Computed values

Task: estimate the DFT (r2SCAN) result for Ca2Ni3PdSb4 in P-4m2, #115.
Answer: 400–700 nm absorption cross section per volume of a sphere in water in the small-particle limit 24 μm²/μm³ and 700–1350 nm absorption cross section per volume of a sphere in water in the small-particle limit 7.3 μm²/μm³

Task: estimate the r²SCAN+rVV10 result for Ca2EuAsCl3 in P4/mmm, #123.
Answer: 400–700 nm absorption cross section per volume of a sphere in water in the small-particle limit 6.5 μm²/μm³ and 700–1350 nm absorption cross section per volume of a sphere in water in the small-particle limit 2.0 μm²/μm³

Q: What does DFT (r2SCAN) give for CaZrPt2As2 in P6_3/mmc, #194?
A: The 400–700 nm absorption cross section per volume of a sphere in water in the small-particle limit is 11 μm²/μm³ and the 700–1350 nm absorption cross section per volume of a sphere in water in the small-particle limit is 9.7 μm²/μm³.

Q: What does r²SCAN+rVV10 give for BaGe2Te4 in I4/m, #87?
A: The 400–700 nm absorption cross section per volume of a sphere in water in the small-particle limit is 11 μm²/μm³ and the 700–1350 nm absorption cross section per volume of a sphere in water in the small-particle limit is 6.2 μm²/μm³.

Task: estimate the DFT (r2SCAN) result for cubic cobalt diselenide.
Answer: 400–700 nm absorption cross section per volume of a sphere in water in the small-particle limit 12 μm²/μm³ and 700–1350 nm absorption cross section per volume of a sphere in water in the small-particle limit 6.9 μm²/μm³

Task: estimate the DFT (r2SCAN) result for TiRh4Pt4 in Cm.
Answer: 400–700 nm absorption cross section per volume of a sphere in water in the small-particle limit 8.4 μm²/μm³ and 700–1350 nm absorption cross section per volume of a sphere in water in the small-particle limit 2.3 μm²/μm³

Task: estimate the DFT (r2SCAN) result for SrPt8P2 in C2/m.
Answer: 400–700 nm absorption cross section per volume of a sphere in water in the small-particle limit 17 μm²/μm³ and 700–1350 nm absorption cross section per volume of a sphere in water in the small-particle limit 4.6 μm²/μm³

Task: estimate the DFT (r2SCAN) result for TaWPd6 in Pmm2, #25.
Answer: 400–700 nm absorption cross section per volume of a sphere in water in the small-particle limit 8.5 μm²/μm³ and 700–1350 nm absorption cross section per volume of a sphere in water in the small-particle limit 3.2 μm²/μm³

Q: What does DFT (r2SCAN) give for BaIrZn2Ge in P4/mmm?
A: The 400–700 nm absorption cross section per volume of a sphere in water in the small-particle limit is 11 μm²/μm³ and the 700–1350 nm absorption cross section per volume of a sphere in water in the small-particle limit is 5.4 μm²/μm³.

Q: What does DFT (r2SCAN) give for Co2In2Ga in Immm, #71?
A: The 400–700 nm absorption cross section per volume of a sphere in water in the small-particle limit is 14 μm²/μm³ and the 700–1350 nm absorption cross section per volume of a sphere in water in the small-particle limit is 6.0 μm²/μm³.

Q: What does DFT (r2SCAN) give for NiPtZnAl in F-43m?
A: The 400–700 nm absorption cross section per volume of a sphere in water in the small-particle limit is 24 μm²/μm³ and the 700–1350 nm absorption cross section per volume of a sphere in water in the small-particle limit is 6.1 μm²/μm³.

Task: estimate the DFT (r2SCAN) result for Nb7B6C3 in Cmmm, #65.
Answer: 400–700 nm absorption cross section per volume of a sphere in water in the small-particle limit 10 μm²/μm³ and 700–1350 nm absorption cross section per volume of a sphere in water in the small-particle limit 4.0 μm²/μm³